Calculated properties

* Nb2(PO4)3 [C2/c]: DFT (r2SCAN) elastic stiffness constant C46 -9.3 GPa
* AgGa6Al [P-1]: DFT (r2SCAN) resistivity–mean free path product along the worst axis 14.8 ×10⁻¹⁶ Ω m²
* C12H8Cl2N2 [P21/c]: r2SCAN+rVV10 effective mass of holes in the c direction 45 mₑ
* SrAg2BiSb [P4/nmm]: r2SCAN+rVV10 unscreened Drude plasma frequency ħω_p 4.34 eV, smallest principal value of unscreened ħω_p 1.22 eV, lowest plasmon energy ħω_pl 11.57 eV, solar-weighted absorptance of an optically thick sample 49 %, luminous transmittance T_lum for a 10 nm thin film 30 %, bandwidth of hyperbolic dispersion 0.65 eV